First-principles data

| formula | symmetry | method | result |
|---|---|---|---|
| tetragonal CuAg₄Au₅ intermetallic | P4/mmm | r2SCAN | average Cu Bader charge 0.38 e; average Ag Bader charge 0.21 e; average Au Bader charge -0.25 e |
| tetragonal Zn₂GeSe₄ | I4̄ | r2SCAN | average Zn Bader charge 0.81 e; average Ge Bader charge 1.03 e; average Se Bader charge -0.66 e |
| HfFeCo2 | R-3m | r2SCAN | average Hf Bader charge 1.50 e; average Fe Bader charge -0.21 e; average Co Bader charge -0.64 e |
| cubic Cu₃ScTe₄ (copper scandium telluride) | P4̄3m | r²SCAN+rVV10 | average Cu Bader charge 0.09 e; average Sc Bader charge 1.59 e; average Te Bader charge -0.47 e |
| wurtzite beryllium monoxide | - | r2SCAN | average Be Bader charge 1.76 e; average O Bader charge -1.76 e |
| tetragonal zinc diarsenide (ZnAs₂) | I4₁22 | r2SCAN | average Zn Bader charge 0.62 e; average As Bader charge -0.31 e |
| tetragonal CaTaRh₂ intermetallic | P4/mmm | r2SCAN | average Ca Bader charge 1.29 e; average Ta Bader charge 1.47 e; average Rh Bader charge -1.38 e |
| C28H32Cl2MnN8O2 | P-1 | r²SCAN+rVV10 | average N Bader charge -1.33 e; average H Bader charge 0.16 e; average Mn Bader charge 1.55 e; average C Bader charge 0.29 e; average O Bader charge -1.27 e; average Cl Bader charge -0.79 e |